First-principles data

Formula	Symmetry	Case	Method	Cell volume per atom [Å³ per atom]
PdPt2Bi2	R-3m	+2% biaxial strain in the (0001) plane	HSE06	21.6
Mg4ZnCd3Hg4 intermetallic	P-43m	-	r²SCAN+SOC	23.2
La2GeMoO8	I-4	(001)-plane biaxial strain: +2.4%	SevenNet-0 (machine-learned potential)	14.3
Ti6Mn3TlIn2 intermetallic	Cmmm	-	HSE06	15.9
zinc-blende SiGe	F-43m	(111)-plane biaxial strain: +2.4%	GFN1-xTB (tight binding)	23.9
cubic Pb2ScNbO6	Fm-3m	-	HISS	13.2
Cr6AlGe	Pm-3	-	PBEsol	11.7
indium gallium aluminum antimonide (InGa2AlSb4)	C2/m	-	LDA	24.0
LaCeIr2Ga6 intermetallic	Amm2	(001)-plane biaxial strain: +2%	MACE-MPA-0 (machine-learned potential)	20.2
Rh5Ni intermetallic	P4/mmm	at a pressure of 4 GPa	r²SCAN+rVV10	12.9
La4As	Pm-3m	-	WC	38.2
Al7Sn3 intermetallic	C2/m	-	HSEsol	19.5